Crystal & Space group & System & Functional & Theoretical VBM–CBM gap [eV] \\
\hline
HfO$_8$Ti$_3$ & #12 & (100) biaxial strain, ε = +1% & PBEsol & 1.9 \\